Simulation summary

Formula; Symmetry; Case; Functional; Remark; Result
Sr2CaAu; Pnma; (110) surface, 9.4 Å film; MS-PBEl; -; D(E) averaged from about 0.2 eV below to about 0.2 eV above E_F 0.885 states/eV per atom
monoclinic Ag₂InSe₂S; Cc; (010) slab, d_slab = 12.5 Å; HSE06; -; D(E) averaged from about 0.2 eV below to about 0.2 eV above E_F 0.469 states/eV per atom
tetragonal zirconium tantalum carbide (ZrTaC₂); P4/nmm; (100) slab, d_slab = 9.6 Å; r2SCAN; doubtful; D(E) averaged from about 0.2 eV below to about 0.2 eV above E_F 0.383 states/eV per atom
cubic intermetallic DyHg; Pm3̄m; (110) slab, d_slab = 5.2 Å; PBEsol; -; "D(E) averaged from about 0.2 eV below to about 0.2 eV above E_F 4.265 states/eV per atom; spin polarisation near the Fermi level -77.48 %; maximum local spin moment 4.517 μB"
orthorhombic intermetallic Pt₄In; Imma; (001) slab, d_slab = 6.9 Å; SOGGA; -; D(E) averaged from about 0.2 eV below to about 0.2 eV above E_F 1.054 states/eV per atom
trigonal intermetallic TaNbW₄; P3̄m1; -; SOGGA; -; D(E) averaged from about 0.2 eV below to about 0.2 eV above E_F 0.439 states/eV per atom
hexagonal hafnium vanadium arsenide (Hf₆VAs₂); P6̄2m; (101̄0) slab, d_slab = 12.7 Å; r2SCAN; -; D(E) averaged from about 0.2 eV below to about 0.2 eV above E_F 0.825 states/eV per atom
intermetallic SrCaPtAu; -; (110)-oriented slab, about 8 Å thick, with silver in place of the outermost gold; r2SCAN; -; D(E) averaged from about 0.2 eV below to about 0.2 eV above E_F 0.435 states/eV per atom
BaCu2P2; I4/mmm; (101) surface, 11.3 Å film; r²SCAN+SOC; -; D(E) averaged from about 0.2 eV below to about 0.2 eV above E_F 0.535 states/eV per atom
hexagonal intermetallic Hf₃Zr₃GaBi₂; P6̄2m; -; r2SCAN; -; D(E) averaged from about 0.2 eV below to about 0.2 eV above E_F 0.347 states/eV per atom
Ce2Pd2Pb; P4/mbm; (100) surface, 11.7 Å film; r²SCAN+SOC; -; D(E) averaged from about 0.2 eV below to about 0.2 eV above E_F 3.370 states/eV per atom
indium germanide (In₅Ge); -; (010)-oriented slab, about 8 Å thick, with aluminum in place of the outermost indium; r2SCAN; -; D(E) averaged from about 0.2 eV below to about 0.2 eV above E_F 0.488 states/eV per atom
hexagonal magnesium nickel indium germanide (Mg₃NiIn₃Ge₂); P6̄2m; (101̄0) slab, d_slab = 18.8 Å; LDA; -; D(E) averaged from about 0.2 eV below to about 0.2 eV above E_F 0.328 states/eV per atom
monoclinic hafnium zirconium niobium sulfide (HfZr₂NbS₈); C2/m; free-standing 2D crystal, 1 ML; r²SCAN+D3(BJ); -; D(E) averaged from about 0.2 eV below to about 0.2 eV above E_F 0.325 states/eV per atom
SrCa2Al; P4/mmm; (110) surface, 8.0 Å film; vdW-DF3-opt2; -; D(E) averaged from about 0.2 eV below to about 0.2 eV above E_F 1.061 states/eV per atom
tetragonal intermetallic Sc₅PdGa₄; P4/mmm; -; PBEsol; -; D(E) averaged from about 0.2 eV below to about 0.2 eV above E_F 0.434 states/eV per atom
orthorhombic vanadium silicide (V₅Si); Cmmm; (010) slab, d_slab = 6.1 Å; r²SCAN+D3(BJ)-ATM; -; D(E) averaged from about 0.2 eV below to about 0.2 eV above E_F 1.521 states/eV per atom
intermetallic Ca₅Ag₄Zn; -; (101)-oriented slab, approx. thickness: 7 Å, orientation: {510} (parent cubic basis), substitution: Au for outermost Ag; PBEsol; -; D(E) averaged from about 0.2 eV below to about 0.2 eV above E_F 0.621 states/eV per atom
monoclinic intermetallic RhCo; C2/m; (001) slab, d_slab = 8.6 Å; r2SCAN; -; "D(E) averaged from about 0.2 eV below to about 0.2 eV above E_F 0.938 states/eV per atom; spin polarisation near the Fermi level -52.16 %; maximum local spin moment 2.162 μB"
monoclinic intermetallic Ti₄W; P2₁/m; (001) slab, d_slab = 13.8 Å; HSE06; -; D(E) averaged from about 0.2 eV below to about 0.2 eV above E_F 0.716 states/eV per atom
orthorhombic intermetallic LaPdSn₂; Cmcm; (100) slab, d_slab = 11.2 Å; PBEsol; -; D(E) averaged from about 0.2 eV below to about 0.2 eV above E_F 0.684 states/eV per atom
rhombohedral intermetallic Pd₆AuIn₈; R3̄; (0001) slab, d_slab = 11.0 Å; HSE06; doubtful; D(E) averaged from about 0.2 eV below to about 0.2 eV above E_F 0.292 states/eV per atom
orthorhombic intermetallic CaYIr₂Ga; Imm2; (100) slab, d_slab = 10.1 Å; PBEsol; -; D(E) averaged from about 0.2 eV below to about 0.2 eV above E_F 0.494 states/eV per atom
gadolinium cobalt boride (GdCo₂B₂); -; (101)-oriented slab, about 10 Å thick, with platinum in place of the outermost cobalt; HSEsol; -; "D(E) averaged from about 0.2 eV below to about 0.2 eV above E_F 0.330 states/eV per atom; spin polarisation near the Fermi level 45.68 %; maximum local spin moment 7.136 μB"